DFT results

Calculations on Zn$_\text{In}$ in InAlP$_2$ in I-42d (1-in-8 replacement) with DFT (r2SCAN) yield an a-axis lattice constant of 5.644 Å, a unit cell dimension c of 11.32 Å, a mean distance between the dopant and its 4 nearest neighbours of 2.405 Å and a relative change in mean atomic volume of -1.429 %. Calculations on In substituting for Al (site 3 of 3) in Sc2GaAl3N6 in P4mm (1 in 12) with DFT (PBEsol) yield a substitution energy of 3.33 eV.